First-principles data

crystal & space group & case & method & remark & result \\
\hline
VPt$_5$Ni$_6$(001) surface & Immm, #71 & 11.3 Å film & r²SCAN & - & electronic density of states near the Fermi level (within about 0.2 eV) 1.434 states/eV per atom \\
Zr$_3$GeO(100) surface & Cmcm, #63 & 7.0 Å film & r2SCAN+D3(BJ) & - & electronic density of states near the Fermi level (within about 0.2 eV) 0.656 states/eV per atom \\
HfGaAl & P4/nmm, #129 & - & r²SCAN & - & electronic density of states near the Fermi level (within about 0.2 eV) 0.362 states/eV per atom \\
PrMnGe & P4/nmm & - & N12 & - & electronic density of states near the Fermi level (within about 0.2 eV) 1.759 states/eV per atom; spin polarisation near the Fermi level 44.93 %; maximum local spin moment 2.118 μ_B \\
BaZn$_2$Sb$_2$(100) surface & P4/nmm, #129 & 7.6 Å film & r²SCAN & - & electronic density of states near the Fermi level (within about 0.2 eV) 0.456 states/eV per atom \\
YAg2In & Fm-3m & (110) surface, 4.9 Å film & MS-PBEl & - & electronic density of states near the Fermi level (within about 0.2 eV) 0.483 states/eV per atom \\
rutile VO2 & P42/mnm & (001) surface, 7.0 Å film & DFT-LDA & - & electronic density of states near the Fermi level (within about 0.2 eV) 0.658 states/eV per atom; spin polarisation near the Fermi level 46.87 %; maximum local spin moment 0.759 μ_B \\
Ni2SmGe2 & I4/mmm, no. 139 & - & HSE12 & - & electronic density of states near the Fermi level (within about 0.2 eV) 0.434 states/eV per atom; spin polarisation near the Fermi level -24.87 %; maximum local spin moment 5.149 μ_B \\
Ta$_8$Pd & - & (100) film, about 10 Å thick, with V for the outermost Ta & r²SCAN & - & electronic density of states near the Fermi level (within about 0.2 eV) 1.105 states/eV per atom; spin polarisation near the Fermi level 14.69 %; maximum local spin moment 2.328 μ_B \\
CoAl2Si2 & C2/m & (010) surface, 7.3 Å film & DFT-LDA & - & electronic density of states near the Fermi level (within about 0.2 eV) 0.329 states/eV per atom \\
La6Al7 & R-3m & (10-11) surface, 14.9 Å film & GGA-PBEsol & - & electronic density of states near the Fermi level (within about 0.2 eV) 0.874 states/eV per atom \\
Ti$_3$W$_4$ & R$\bar{3}$m, #166 & - & GGA-PBEsol & - & electronic density of states near the Fermi level (within about 0.2 eV) 1.108 states/eV per atom; Voigt–Reuss–Hill shear modulus 82.21 GPa; VRH Young's modulus 219.4 GPa; C11 334.8 GPa; C12 164.2 GPa; C13 169.5 GPa \\
Mo$_5$Ag & P2/m, #10 & - & r2SCAN+SOC & - & electronic density of states near the Fermi level (within about 0.2 eV) 0.573 states/eV per atom \\
ThNiSi(100) surface & I4$_1$md, #109 & 8.1 Å film & r2SCAN+rVV10 & - & electronic density of states near the Fermi level (within about 0.2 eV) 0.759 states/eV per atom \\
CaIr$_2$B$_2$(010) surface & Fddd, #70 & 4.6 Å film & r²SCAN & doubtful & electronic density of states near the Fermi level (within about 0.2 eV) 0.330 states/eV per atom \\
SrRhGa & P4/nmm & (101) surface, 11.2 Å film & DFT-LDA & - & electronic density of states near the Fermi level (within about 0.2 eV) 0.798 states/eV per atom \\
WTaAs$_3$(100) surface & C2/m, #12 & 16.6 Å film & GGA-PBEsol & - & electronic density of states near the Fermi level (within about 0.2 eV) 0.516 states/eV per atom \\
HfNbSn & I4/mmm, #139 & - & GGA-PBEsol & - & electronic density of states near the Fermi level (within about 0.2 eV) 0.510 states/eV per atom; Voigt–Reuss–Hill shear modulus 37.83 GPa; VRH Young's modulus 103.9 GPa; C11 153.2 GPa; C12 140.6 GPa; C13 100.3 GPa \\
Sc$_3$Zn$_2$Ga(110) surface & P4/mmm, #123 & 4.7 Å film & HSE & - & electronic density of states near the Fermi level (within about 0.2 eV) 0.789 states/eV per atom \\
NiAu2Sn4 & C2/m & (001) surface, 5.8 Å film & r2SCAN+rVV10 & doubtful & electronic density of states near the Fermi level (within about 0.2 eV) 0.492 states/eV per atom \\
Y$_4$HfRh$_5$(110) surface & P4/mmm, #123 & 4.7 Å film & r2SCAN+D3(BJ) & doubtful & electronic density of states near the Fermi level (within about 0.2 eV) 0.646 states/eV per atom \\
V$_3$Rh$_7$ & C2/m, #12 & - & r²SCAN & - & electronic density of states near the Fermi level (within about 0.2 eV) 0.756 states/eV per atom \\
YAu$_2$(001) surface & I4/mmm, #139 & 17.9 Å film & vdW-DF3-opt2 & - & electronic density of states near the Fermi level (within about 0.2 eV) 0.529 states/eV per atom \\
YGe$_3$(110) surface & Cmcm, #63 & 11.8 Å film & r²SCAN & - & electronic density of states near the Fermi level (within about 0.2 eV) 0.392 states/eV per atom \\
Nb$_3$Al$_2$(100) surface & P4/mbm, #127 & 7.0 Å film & AM05 & - & electronic density of states near the Fermi level (within about 0.2 eV) 0.920 states/eV per atom \\
YZrGe(100) surface & P4/nmm, #129 & 12.4 Å film & r²SCAN & - & electronic density of states near the Fermi level (within about 0.2 eV) 0.933 states/eV per atom \\
CuO & I4/m, #87 & - & optPBE-vdW & - & electronic density of states near the Fermi level (within about 0.2 eV) 0.561 states/eV per atom \\
Zr$_3$ZnN & Cmcm, #63 & - & HSEsol & - & electronic density of states near the Fermi level (within about 0.2 eV) 0.526 states/eV per atom \\
Ru$_2$PtCuAl$_2$(010) surface & Cmmm, #65 & 12.6 Å film & r²SCAN & - & electronic density of states near the Fermi level (within about 0.2 eV) 0.829 states/eV per atom \\
CaRuBN(100) surface & P4/nmm, #129 & 3.6 Å film & GGA-PBEsol & - & electronic density of states near the Fermi level (within about 0.2 eV) 1.221 states/eV per atom \\
Ru$_2$PtAg(11$\bar{2}$0) surface & R3m, #160 & 6.8 Å film & BEEF-vdW & - & electronic density of states near the Fermi level (within about 0.2 eV) 1.231 states/eV per atom \\
AuAg$_4$ & - & (110) film, about 9 Å thick ({210} on the underlying cubic axes), with Pd for the outermost Ag & r²SCAN & doubtful & electronic density of states near the Fermi level (within about 0.2 eV) 0.300 states/eV per atom \\